{"formula": "AgAlTe2", "sg": "I-42d", "case": "+2.25% biaxial strain in the (001) plane", "xc": "DFT-PBE", "lattice constant a [Å]": 6.553, "lattice constant c [Å]": 11.88, "density [g/cm³]": 5.079, "mean distance to the nearest neighbour [Å]": 2.712, "shortest distance from Te to its first shell of neighbours [Å]": 2.669, "longest distance from Te to its first shell of neighbours [Å]": 2.839, "observed": "unstrained AgAlTe2 (chalcopyrite, I-42d): a = 6.309, c = 11.85 Å (298 K)"}
{"formula": "rhombohedral Zr3TaC4", "sg": "R-3m, no. 166", "xc": "r2SCAN+SOC", "remark": "doubtful: it includes the strain energy of another functional's geometry", "energy of formation [eV per atom]": -1.00}
{"formula": "rhombohedral AlGaSe3", "sg": "R32, no. 155", "xc": "HSE06@PBE", "remark": "doubtful: the step to a band edge, which was taken from another method's bands, may not hold here", "calculated band gap [eV]": 0.82}
{"formula": "hexagonal Nb4C2PS", "sg": "P-6m2, no. 187", "xc": "PW91", "density of states within about 0.2 eV of the Fermi level [states/eV per atom]": 0.428}
{"formula": "B2 AlCo", "sg": "Pm-3m", "xc": "vdW-DF-cx", "bulk modulus [GPa]": 181, "observed": "bulk modulus = 162 GPa (CsCl type)"}
{"formula": "hexagonal AlBNP", "sg": "P-6m2, no. 187", "xc": "DFT (LDA)", "energy of formation [eV per atom]": -0.59}
{"formula": "BaSrTi2O6", "sg": "P4/mmm", "xc": "PET-MAD-S 1.6 (machine-learned potential)", "volume [Å³ per atom]": 12.3}
{"formula": "rhombohedral Y2PbSnO6", "sg": "R-3, no. 148", "case": "with the lattice vectors of La2PbSnO6", "xc": "DFT-PBEsol", "calculated band gap [eV]": 2.87}